Crystal & Case & Theory & Remark & Molecular adsorption energy (negative if bound) [eV] \\
\hline
W(110) (clean surface) & methoxo(methyl)bis(methylcyclopentadienyl)hafnium adsorbed on a full inhibitor layer of acetylacetone (enol) (bound by Hacac → C5H7O2* + ½ H2; 2.7 per nm²), simulation cell cross-section 1.48 nm² & r2SCAN+rVV10 & not checked against measurements & -0.82 \\
bare TiN(100) & tetrakis(dimethylamido)hafnium adsorbed on a full inhibitor layer of pyridine (bound by pyridine → C5H4N* + ½ H2; 4.5 per nm²), less one molecule per cell,, 1.78 nm² cell & r2SCAN+rVV10 & not checked against measurements; its electronic state is in doubt & -0.71 \\
Ru(0001) (clean surface) & bis(ethylcyclopentadienyl)ruthenium adsorbed on a full inhibitor layer of benzotriazole (bound by benzotriazole → C6H5N3*; 1.9 per nm²), less one molecule per cell,, simulation cell cross-section 1.57 nm² & r2SCAN+rVV10 & not checked against measurements & -1.41 \\
amorphous Al2O3 with 7.2 OH per 100 Å² of surface & MoCl5 adsorbed on a full inhibitor layer of phenol (bound by phenol + OH* → C6H5O* + H2O; 3.6 per nm²), less one molecule per cell,, simulation cell cross-section 1.11 nm² & r2SCAN+rVV10 & not checked against measurements; one patch of a glass that a learned potential made; the slab has a lower form & -1.30 \\
(110)-oriented Mo with a (2×1) superstructure of O in threefold hollows (one O per two surface Mo atoms) & tricarbonyl(2,3-dimethylbutadiene)ruthenium adsorbed, simulation cell cross-section 1.12 nm² & r2SCAN+rVV10 & not checked against measurements; includes a rearrangement of the surface & -2.36 \\
amorphous SiO2 with 4.1 OH per 100 Å² of surface & HfCl4 adsorbed on a full inhibitor layer of HCOOH (bound by HCOOH + OH* → CHO2* + H2O; 4.1 per nm²), less one molecule per cell,, simulation cell cross-section 1.45 nm² & ωB97M-V//r2SCAN+rVV10 & not checked against measurements; one patch of a glass that a learned potential made; the slab has a lower form & -1.25 \\
amorphous Si3N4 with 4.3 NH2 and 4.3 NH per nm², carrying the product of N-H* + Mo(NtBu)2(NMe2)2 → N-Mo(NtBu)2(NMe2)* + HNMe2 & H2 adsorbed, 2.33 nm² cell & r2SCAN+rVV10 & not checked against measurements; one patch of a glass that a learned potential made; the slab has a lower form & -0.09 \\
AlN(0001), with NH2 on three in four of the top Al atoms and NH3 on the rest & HfCl4 adsorbed, 1.00 nm² cell & HSE06-D3(BJ)//r2SCAN+rVV10 & not checked against measurements; the polar slab has an unscreened field & -1.99 \\
bare C54-TiSi2(001) & H2 adsorbed, 1.57 nm² cell & rev-vdW-DF2//r2SCAN+rVV10 & not checked against measurements; the slab has a lower form & -0.39 \\
bare Si(100) slab with buckled Si–Si dimers in p(2×2) periodicity & Si2H6 adsorbed, simulation cell cross-section 1.18 nm² & rev-vdW-DF2//r2SCAN+rVV10 & this method missed its lab check on desorption & -0.60 \\
bare WC(0001), ending in W & aniline adsorbed, simulation cell cross-section 0.88 nm² & optB88-vdW//r2SCAN+rVV10 & not checked against measurements & -2.92 \\
amorphous Ta2O5 with 4.7 OH per nm² & tricarbonyl(trimethylenemethane)ruthenium adsorbed on a full inhibitor layer of ethanol (bound by EtOH + OH* → C2H5O* + H2O; 4.7 per nm²), 1.27 nm² cell & ωB97M-V//r2SCAN+rVV10 & not checked against measurements; one patch of a glass that a learned potential made; the slab has a lower form & -0.58 \\
bare Ge(100) slab with buckled Ge–Ge dimers in p(2×2) periodicity & PCl3 adsorbed, simulation cell cross-section 1.28 nm² & optB88-vdW//r2SCAN+rVV10 & not checked against measurements & -0.78 \\
amorphous HfO2 with 6.7 OH per 100 Å² of surface & benzaldehyde adsorbed, simulation cell cross-section 1.19 nm² & ωB97M-V//r2SCAN+rVV10 & not checked against measurements; one patch of a glass that a learned potential made & -1.48 \\
hydroxylated (-111) surface of monoclinic ZrO2, with 4.5 bridging OH groups per nm² & tetrakis(dimethylamido)hafnium adsorbed on a full inhibitor layer of acetic acid (bound by AcOH + OH* → C2H3O2* + H2O; 4.5 per nm²), less one molecule per cell,, simulation cell cross-section 1.33 nm² & optB88-vdW//r2SCAN+rVV10 & not checked against measurements & -1.24 \\
bare Cu(111) & methoxytrimethylsilane adsorbed, 0.88 nm² cell & rev-vdW-DF2//r2SCAN+rVV10 & this method missed its lab check on desorption & -0.46 \\
amorphous TiO2 with 4.1 OH per nm² & tetrakis(dimethylamido)hafnium adsorbed on a full inhibitor layer of bis(dimethylamino)dimethylsilane (bound by SiMe2(NMe2)2 + H* → SiC4H12N* + C2H7N; 2.0 per nm²), less one molecule per cell,, 1.46 nm² cell & optB88-vdW//r2SCAN+rVV10 & not checked against measurements; one patch of a glass that a learned potential made & -2.10 \\